{"formula": "In6N5As", "sg": "P3m1", "case": "neutral vacant In site (site 3 of 6), 36-site supercell, all Δμ = 0 relative to the elemental phases", "xc": "PET-OMat-S (machine-learned potential)", "energy of formation [eV]": 4.72}
{"formula": "WRh", "sg": "P4/mmm", "case": "(101) facet, 11.2 Å thick layer", "xc": "MVS", "electronic density of states near the Fermi level (within about 0.2 eV) [states/eV per atom]": 0.752}
{"formula": "CdSn2ZnO4", "sg": "Pm", "xc": "HSE06+D3(BJ)", "theoretical largest gap near E_F [eV]": 1.304, "theoretical electronic gap between occupied and empty levels [eV]": 1.304}
{"formula": "Mg3NbCo8", "sg": "P3m1", "case": "neutral Co antisite on the Mg site (next to 12 Co, 3 Mg and 1 Nb), supercell of 36 atoms", "xc": "DFT-r2SCAN", "mean outward NN displacement Δr around the defect [Å]": -0.039, "maximum host-atom displacement [Å]": 0.140}
{"formula": "ZrPd5In4", "sg": "P4/mmm", "xc": "DFT-r2SCAN", "electronic density of states near the Fermi level (within about 0.2 eV) [states/eV per atom]": 0.371}
{"formula": "Sc3RuPt2", "sg": "P-3m1", "xc": "PET-OMAD-S (machine-learned potential)", "remark": "doubtful: the cell is unstable against strain in DFT", "C44 [GPa]": 24.50, "Poisson's ratio (Voigt–Reuss–Hill average)": 0.427, "v_L (polycrystal) [km s⁻¹]": 4.069, "shear sound speed (polycrystalline) [km s⁻¹]": 1.454, "θ_D from elastic constants [K]": 192.4}
{"formula": "H2Ti6O13", "sg": "C2/m", "case": "neutral vacant Ti site (site 3 of 3), supercell of 42 atoms", "xc": "optB86b-vdW", "remark": "doubtful", "theoretical largest gap near E_F [eV]": 2.776}
{"formula": "antiperovskite Sm3InN", "case": "Tl-for-In substitution, substitution level 1/8", "xc": "SevenNet-l3i5 (machine-learned potential)", "substitution energy [eV]": 0.34}
{"formula": "β-Si3N4", "sg": "P63/m", "xc": "MS2", "CBM effective mass [m0]": 0.50, "expt.": "Si3N4 (amorphous): electron mass = 0.5 m_e (film, approximate value)"}
{"formula": "Be3HgMgZnTe6", "sg": "Cm", "xc": "DFT-HSE06", "formation energy per atom [eV atom⁻¹]": -0.49}
{"formula": "Hg4SiSe6", "sg": "Cc", "case": "neutral vacant Se site (site 4 of 6), 44-site supercell, all Δμ = 0 relative to the elemental phases", "xc": "DFT (LDA)", "remark": "doubtful: it includes the strain energy of another functional's geometry", "energy of formation [eV]": 1.54}
{"formula": "stannite Cu2HgSiTe4", "case": "(100) facet, 15.2 Å thick layer", "xc": "DFT-PBEsol", "ionization potential (IP) [eV]": 4.76}
{"formula": "tetragonal strontium hafnium oxide", "sg": "I4/mcm", "case": "Zr-for-Hf substitution, substitution level 1/8", "xc": "DD-r²SCANH", "theoretical largest gap near E_F [eV]": 6.660, "theoretical electronic gap between occupied and empty levels [eV]": 6.660, "expt.": "undoped SrHfO3 (cubic perovskite, Pm-3m): band gap = 6.1 eV"}
{"formula": "NaBH3", "sg": "P-1", "case": "neutral vacant H site (site 3 of 3), supercell of 60 atoms", "xc": "r²SCAN+D3(BJ)-ATM", "cell spin magnetic moment [μ_B]": 1, "maximum atom-resolved spin moment [μ_B]": 0.115}
{"formula": "La2FeZnO6", "sg": "R-3", "case": "neutral Fe-on-La antisite, 40-atom cell, from the pure elements", "xc": "AM05", "remark": "doubtful: it includes the strain energy of another functional's geometry", "energy of formation [eV]": 7.90}
{"formula": "marcasite-type nickel diselenide", "sg": "Pnnm", "case": "(001) facet, 9.1 Å thick layer", "xc": "vdW-DF-cx", "remark": "doubtful: it includes the strain energy of another functional's geometry", "E_surf [J/m^2]": 0.78}